Computed values

Calculations on ZnCdTe2 [P-4m2] (-3% uniaxial strain along [110]) with bond-order (force field) yield a volume of 30.3 Å³ per atom.
With PBEsol, we obtain for SnZrHfSe₆ [P3m1] a volume of 24.4 Å³ per atom.